Compound, Symmetry, Case, Functional, Remark, Result
WSi2O6, C2/c, "Nb substituting for W, 1 in 4", DFT-r2SCAN, "doubtful: a missing or small moment may come from starting with too little spin, or none", calculated energy gap between occupied and unoccupied states 0.000 eV
As₂Ga₂In₅P₅, Cm, -, DFT-PBEsol, -, calculated energy gap between occupied and unoccupied states 0.113 eV
HfZrS2Te2, -, "Sc substituting for Hf in a sheet, 1 in 6", DFT-HSE06, -, calculated energy gap between occupied and unoccupied states 0.000 eV
GaAl3As4, P3m1, "neutral Al-on-As antisite (site 4 of 4), 32-atom cell", RS-DDH, -, calculated energy gap between occupied and unoccupied states 0.000 eV
α-PbO2, Pbcn, "Li substituting for Pb, 1 in 8", DFT-PBEsol, -, calculated energy gap between occupied and unoccupied states 0.000 eV
ordered In₀.₈₇₅Ga₀.₁₂₅As₀.₇₅Sb₀.₂₅, Pm, "Pb dopant on an In site (site 6 of 7), 1-in-14 replacement", DFT-PBEsol, -, calculated energy gap between occupied and unoccupied states 0.000 eV
SnPbS2, Pmmm, "Sb substituting for S (next to 2 Pb and 4 Sn), 1 in 12", AM05, -, calculated energy gap between occupied and unoccupied states 0.000 eV
ordered Ga₀.₂₅Al₀.₇₅BN₂, Cm, "O dopant on a N site (site 3 of 8), 1-in-16 replacement", vdW-DF, -, calculated energy gap between occupied and unoccupied states 0.000 eV
Ga₄HgSb₄Se, R3m, "Zn dopant on a Ga site (site 4 of 4), 1-in-16 replacement", DFT (LDA), -, calculated energy gap between occupied and unoccupied states 0.000 eV
In6NPAs4, C2, "neutral P-on-As antisite (site 2 of 4), 36-atom cell", DFT-HSE06, -, calculated energy gap between occupied and unoccupied states 0.146 eV
NiTeS, -, sheet, DFT (LDA), -, calculated energy gap between occupied and unoccupied states 0.000 eV
M-type LuO₄Ta, C2/c, "Te dopant on a Ta site, 1-in-4 replacement", N12, -, calculated energy gap between occupied and unoccupied states 0.294 eV
ordered AgInS₀.₅Se₁.₅, C2, "Zn dopant on an In site, 1-in-8 replacement", vdW-DF2, -, calculated energy gap between occupied and unoccupied states 0.000 eV
In2GaAs2Sb, Pmm2, "Sn substituting for As (site 3 of 4), 1 in 8", DFT-r2SCAN, -, calculated energy gap between occupied and unoccupied states 0.000 eV
Li₃Ni₂O₆Sb, C2/m, "neutral Li-on-Ni antisite defect, 36 atoms/cell", DFT-HSE06, -, calculated energy gap between occupied and unoccupied states 2.023 eV; cell spin magnetic moment 9 μB; largest local spin magnetic moment μ_spin 1.725 μB
H₃ILiN, P2₁, "neutral H vacancy (site 2 of 3), 48 atoms/cell", DD-PBE0, -, calculated energy gap between occupied and unoccupied states 4.622 eV; cell spin magnetic moment 1 μB; largest local spin magnetic moment μ_spin 0.316 μB
kyanite (Al₂O₅Si), -, "Mn dopant on an Al site (site 4 of 4), 1-in-8 replacement", DFT-r2SCAN, -, calculated energy gap between occupied and unoccupied states 1.111 eV
CuO₆Ta₂, Imm2, "Co dopant on a Cu site, 1-in-4 replacement", DFT-HSE06, -, calculated energy gap between occupied and unoccupied states 2.654 eV; cell spin magnetic moment 6 μB; largest local spin magnetic moment μ_spin 2.651 μB
As₂Se₃, C2/m, "Ti dopant on an As site (6-fold site), 4.17% Ti doping", DFT-HSE06, "doubtful: a missing or small moment may come from starting with too little spin, or none", calculated energy gap between occupied and unoccupied states 0.000 eV
NiPd₃S₄, P4₂/m, "neutral Ni vacancy, 32 atoms/cell", optPBE-vdW, -, calculated energy gap between occupied and unoccupied states 0.000 eV
HgTe, P3221, "Al substituting for Hg, 1 in 12", DFT-HSE06, -, calculated energy gap between occupied and unoccupied states 0.000 eV
S₄Se₄Sn₃Ti, C2, "neutral Se vacancy (site 1 of 2), 24 atoms/cell", DFT-HSE06, -, calculated energy gap between occupied and unoccupied states 0.151 eV
In8PAs3Sb4, Pm, -, DFT-HSE06, -, calculated energy gap between occupied and unoccupied states 0.051 eV
stannite Cu₂HgSiTe₄, I4̄2m, "Sn dopant on a Te site, 1-in-16 replacement", DFT-r2SCAN, -, calculated energy gap between occupied and unoccupied states 0.000 eV